At the r2SCAN-L level, Ge$_{3}$Si$_{7}$ (space group R3m) ((0001) biaxial strain, ε = -0.75%) shows an E(ε) − E(0) of 2.061 meV/atom and an average of the two in-plane principal stresses (tension taken as positive) of -1.656 GPa. According to PBEsol, La$_{4}$Se$_{3}$SCl$_{4}$ (space group Pm) ((001) biaxial strain, ε = +2.4%) has an E(ε) − E(0) of 9.864 meV/atom and an average of the two in-plane principal stresses (tension taken as positive) of 2.651 GPa. According to WC, Au$_{3}$VSe$_{4}$ (space group P-43m) (+1.5% (110) biaxial strain, out-of-plane dimension fixed) has an E(ε) − E(0) of 2.659 meV/atom and an average of the two in-plane principal stresses (tension taken as positive) of 1.120 GPa. At the SevenNet-l3i5 (machine-learned potential) level, La$_{2}$InGa$_{3}$Al$_{4}$ (space group Amm2) (-0.8% axial strain in the [001] direction) shows an E(ε) − E(0) of 0.229 meV/atom and a tension-positive uniaxial stress of -0.425 GPa.